Computed values

Within LAK, an O vacancy in a stack of monoclinic HfO2(010) between TiN(001) electrodes (9.9 Å from the electrode's outer plane at interface 2, in the monoclinic HfO2, at a site bonded to 3 Hf, 9.4×10¹³ per cm²) (remark: one site in one model; not checked against measurements) is found to have a formation energy with EF at the electrode Fermi level, relative to O₂ molecules of 6.70 eV, a ΔE_scav for this O taking an inner N site of the electrode, with the N displaced towards or into the interface, negative if favorable of 6.96 eV, a ΔE_scav for O from this site into a N vacancy already present in the electrode (< 0 favourable) of 2.26 eV and an energy change on moving this site's O atom to the closer interface (negative if energetically favorable) of 1.18 eV.